First-principles data

Formula & Theory & Remark & Forward activation barrier from the adsorbed reactant [eV] \\
\hline
loss of one F atom from adsorbed MoF3 to the Mo(111) surface, leaving MoF2* and F* & optB88-vdW//rev-vdW-DF2 & the same calculation in rev-vdW-DF2 missed its lab check & 0.17 \\